| formula | space group | case | method | remark | result |
|---|---|---|---|---|---|
| HfTaSe4 | P2/m | sheet, 1 layer | LDA | - | work function 5.09 eV |
| silver tantalate (11-20) | No. 167 | film 8.2 angstroms in thickness | r2SCAN | - | ionization energy 5.95 eV |
| Cr2SeTe | P4mm | sheet, 3 layers | rev-vdW-DF2 | doubtful | work function 4.03 eV |
| ordered Ba0.75Sr0.25S | No. 221 | Sr-site La, 1 of 4 replaced | PBE | - | lattice constant a 6.344 Å; mean distance from the doped site to its 6 nearest neighbours 3.029 Å; change in volume per atom -1.003 % |
| Bi3SbTe6 | No. 6 | 2D sheet, 2 layers thick | PBEsol+D3(BJ) | - | calculated smallest direct gap 0.561 eV |
| indium (001) | No. 229 | film 11.4 angstroms in thickness | PBE | doubtful | density of states within about 0.2 eV of the Fermi level 0.539 states/eV per atom |
| ordered AcOBr0.5Cl0.5 | No. 99 | Cl-site S, 1 of 4 replaced | r2SCAN | doubtful | largest spin moment on one atom 0.698 μB |
| marcasite-type iron diselenide (100) | No. 58 | film 7.0 angstroms in thickness | LDA | doubtful | mean distance to the nearest neighbour 2.229 Å; distance between the film's outermost nuclei 6.832 Å; shortest distance between two atoms 2.185 Å |
| magnesium hafnate | No. 148 | - | MACE-MPA-0 (machine-learned potential) | - | shear modulus (Hill average) 73.58 GPa; Young's modulus (Hill average) 188.5 GPa; elastic constant C11 276.0 GPa; elastic constant C12 114.4 GPa; elastic constant C13 76.82 GPa; elastic constant C33 218.5 GPa |
| Cu4Zn (110) | No. 87 | film 12.3 angstroms in thickness | PET-OMat-S (machine-learned potential) | - | surface energy 1.69 J/m² |
| 4Hb-tantalum diselenide | No. 194 | 2D sheet, 4 layers thick | rev-vdW-DF2 | doubtful: differences from other cells or methods may come from unequal k-meshes, smearings or other settings | cleavage energy 0.40 J/m² |
| fluorite-type nickel disilicide | - | Ni-site Pt, 1 of 8 replaced | PBEsol | - | lattice constant a 5.442 Å; mean distance from the doped site to its 8 nearest neighbours 2.446 Å; change in volume per atom 2.875 % |
| Cs2ZnS2O6 | No. 166 | - | PW91 | - | hole mass (harmonic mean over directions) 5.896 m_e |
| α-TiO | C2/m | (100) surface, 9.7 Å film | r2SCAN | - | density of states within about 0.2 eV of the Fermi level 0.452 states/eV per atom |
| Be2Zn3SeSTe3 | No. 6 | - | PBE | - | hole mass (harmonic mean over directions) 0.278 m_e; energy of mixing from Be2Zn3Se2Te3 and Be2Zn3S2Te3 in the Cm structure 0.717 meV/atom |
| ordered Cd0.25Zn0.75S | No. 215 | Zn-site Ga, 1 of 12 replaced | PBE | - | lattice constant a 5.586 Å; mean distance from the doped site to its 4 nearest neighbours 2.429 Å; change in volume per atom 1.570 % |